Calculated properties

crystal  space group  case  theory  remark  result  measured
InMg2Ba6  Fmmm  (1 0 0) surface plane, film thickness 9.1 Å  SG4  doubtful: it includes the strain energy of another functional's geometry  surface energy σ 0.41 J m⁻²  -
NiRuHfSi2  I-4m2  neutral Ni-on-Hf antisite defect (NiHf), 25-atom simulation cell, with respect to the elemental phases  SevenNet-0 (machine-learned potential)  -  formation enthalpy 2.83 eV  -
ZnPd4Sc2Y  R-3m  (11-20) surface plane, film thickness 6.8 Å  r2SCAN meta-GGA  -  surface energy σ 1.24 J m⁻²  -
In2SnGeTe4  P2/m  -  r2SCAN meta-GGA  -  near-Fermi-level density of states (DOS, window half-width ≈ 0.4 eV) 0.377 states/eV per atom  -
Ti2Te3  C2/m  (0 1 0) surface plane, film thickness 3.7 Å  HSE12s  -  conduction band minimum below the vacuum level 4.39 eV  -
PdNi4  I4/m  -  HSE03  -  near-Fermi-level density of states (DOS, window half-width ≈ 0.2 eV) 0.428 states/eV per atom; near-E_F spin polarization -46.00 %; maximum local spin moment 0.955 μB  -
AlCoVTi  F-43m  (1 1 0) surface plane, film thickness 8.4 Å  MACE-MPA-0+D3(BJ) (machine-learned potential)  -  surface energy σ 2.84 J m⁻²  -
MgGePAs  I212121  -  DFT-LDA  doubtful: it includes the strain energy of another functional's geometry  formation enthalpy -0.27 eV per atom  -
BaMn2Bi2  P21/m  -  HSE06 hybrid DFT  not the ground state; doubtful: it relaxed to a cell whose proportions differ from the given one's by over 8%  formation enthalpy -0.46 eV per atom  -
SnMgYb  P-62m  (10-10) surface plane, film thickness 19.5 Å  r2SCAN meta-GGA  -  vacuum work function 3.14 eV  -
MgCd3AsSe2I  P1  -  PET-OMat-S (machine-learned potential)  -  incompressibility 36 GPa  -
In2Ni2Ca  C2/m  -  PET-OMat-S (machine-learned potential)  without LO-TO splitting  highest-frequency Γ mode without LO–TO splitting 232 1/cm  -
LuBi3O6  R-3  Y substituting for Lu (site 1 of 2), 1 in 4  DFT (PBEsol)  -  a 10.11 angstrom; c lattice constant 11.14 angstrom; mean distance between the dopant and its 6 nearest neighbours 2.250 angstrom; volume change per atom 0.455 %  -
Pd2Si  P31m  Mn atom occupying a Pd lattice site (MnPd) (11-fold site), 1 in every 18 substituted  r2SCAN meta-GGA  -  near-Fermi-level density of states (DOS, window half-width ≈ 0.4 eV) 0.200 states/eV per atom; near-E_F spin polarization -19.62 %; cell spin magnetic moment 4.145 μB; maximum local spin moment 4.102 μB  -
InGeI3  Cmcm  (1 1 0) surface plane, film thickness 4.1 Å  DFT-LDA  doubtful: the cell's symmetry or starting geometry may have kept it from a lower structure  theoretical E_g 1.15 eV  -
Co3Ga2Al2  R-3m  -  SOGGA  -  theoretical E_g 0.00 eV  -
ordered Ba0.5Sr0.25Ca0.25Se0.75S0.25  Pm  -  DSH  -  theoretical E_g 3.53 eV  -
VMo3Te8  P-6m2  Se atom occupying a Te lattice site (Se_{Te}) (site 3 of 4), 1 in every 24 substituted  CAM-B3LYP  doubtful: the moment doesn't fit the electron count, so bands are partly filled on this k-mesh  cell spin magnetic moment 4 μB; maximum local spin moment 1.893 μB  -
Bi3Sn2Au4  C2/m  (1 0 0) surface plane, film thickness 11.8 Å  optB88-vdW  -  vacuum work function 4.36 eV  -
Nb2O5  P-1  Co atom occupying a Nb lattice site (CoNb), 1 in every 8 substituted  DFT (PBEsol)  doubtful: it relaxed to a cell whose proportions differ from the given one's by over 8%  theoretical largest spacing between adjacent energy levels near the Fermi level 0.351 eV; theoretical energy gap between occupied and unoccupied states 0.000 eV  undoped Nb2O5 (amorphous): band gap = 3.4 eV
PtZr2Si2  P4/mbm  Au atom occupying a Pt lattice site (AuPt), 1 in every 6 substituted  r2SCAN meta-GGA  -  a 6.432 angstrom; c lattice constant 4.084 angstrom; mean distance between the dopant and its 4 nearest neighbours 2.580 angstrom; volume change per atom 0.487 %  -
HfK2H6  P-62m  (10-10) surface plane, film thickness 21.7 Å  DFT (PBEsol)  -  conduction band minimum below the vacuum level 0.66 eV  -
MoY6O12  R-3  S atom occupying an O lattice site (SO) (next to 4 Y), 1 in every 36 substituted  r²SCAN+D3(BJ)-ATM  -  theoretical largest spacing between adjacent energy levels near the Fermi level 1.896 eV; theoretical energy gap between occupied and unoccupied states 1.896 eV  -
Ta5Rh4Pt  P4/mmm  (110) surface, 8.0 Å film  DFT-LDA  -  vacuum work function 4.42 eV  -